Simulation summary

Crystal  Symmetry  Case  Theory  Remark  Result
Ti2N  P42/mnm  gallium-on-nitrogen substitution (Ga_N), rich limits set by the pure elements or spontaneous vacancies, ignoring other compounds  PBEsol on r2SCAN geometries  not checked against measurements  solution energy of Ga under Ti-rich conditions, relative to bulk Ga 2.54 eV; solution energy of Ga under N-rich conditions, relative to bulk Ga 6.96 eV
HfO2  Pca21  aluminum-on-hafnium substitution (Al_Hf), net spin 1 μB at charge 0 and 0 μB at charge -1  r2SCAN + one-dimensional multiphonon theory with HSE06 coupling  the same atoms are lower as another defect; from an extrapolated curve; near or past the s-wave limit, so it only shows fast capture; such values missed their lab check badly, and real capture can be far faster  hole capture cross section by direct multiphonon emission at room temperature for the defect in charge state -1 7.1e-15 cm²
diamond cubic Si  -  indium–chromium defect pair (In_Si–Cr_i), net spin 4 μB at charge +1 and 5 μB at charge 0  DFT-r2SCAN  such values missed their lab check  PL band width W(0 K) for electron capture by the +1 state 0.08 eV; full width at half maximum of the emission band at 0 K for hole capture at charge 0 0.07 eV
wurtzite AlN  P63mc  Mn on Al's site, net spin 3 μB at charge +1 and 4 μB at charge 0  DD-r2SCAN + one-dimensional multiphonon theory with HSE06 coupling  from an extrapolated curve; other routes probably dominate; such values missed their lab check badly, and real capture can be far faster  hole capture cross section by direct multiphonon emission at room temperature for the defect in charge state 0 4.9e-20 cm²